Computed values

Q: What does PBEsol ΔSCF on r2SCAN+rVV10 geometries give for a surface Ru atom (bonded to 9 Ru, and to In of the adsorbate; level with the adsorbate-free surface's top heavy atom; one of 3 alike) beside the adsorbed product of the step InMe3 → InMe2* + Me* on bare Ru(0001) (coverage 0.99 per nm²) (remark: its lab check passed, but had no case like this; the product may have lower forms)?
A: The BE(Ru 3d5/2) relative to the Fermi edge with single-line experimental calibration is 279.68 eV and the Ru 3d5/2 core-level shift with respect to the substrate line is -0.31 eV.